DFT results

With Boltzmann equation in the hybrid HSE06, we obtain for Cd2PCl [I-42d] (temperature: 300) an avg. phonon linewidth/frequency (300 K, BTE, HSE06) of 24.07 %. Calculations on FeAuO2 [#166] (temperature: 300) with Boltzmann equation in the hybrid HSE06 yield an avg. phonon linewidth/frequency (300 K, BTE, HSE06) of 1.94 % and a proportion of lattice thermal conductivity due to interband phonon tunnelling at 300 K (Boltzmann transport, HSE06) of 0.80 %.